## As1 B1 In1 Sb1 [#6]
r2SCAN+rVV10 results
mean density of states in a window of roughly ±0.2 eV centred on EF: 0.292 states/eV per atom

## Li4H3O3I [P21/m]
PBE results
ΔEf: -1.56 eV per atom

## GeHf3O8 [P312]
PBE0@PBE results
calculated band gap Eg: 6.96 eV

## Hf1 S6 Sn1 Zr1 [#156], under 4 GPa
PBE results
ΔV/V: -5.052 %

## Eu1 In1 Li5 [#62]
PBE+U results
max. atomic spin moment ms: 6.790 μ_B

## Ge1 Si7 [#160], biaxially strained by -2.25% in the (0001) plane
GFN1-xTB (tight binding) results
remark: doubtful: the gap is so narrow that the bands may be inverted
hole effective mass mh* harmonically averaged over directions: 0.294 m_e

## Al2 In3 N6 Y1 [#8]
PBE results
mean distance between the indium site and the 6 closest atoms: 2.584 Å

## ilmenite magnesium metastannate
PBE results
V/N: 11.7 Å^3/atom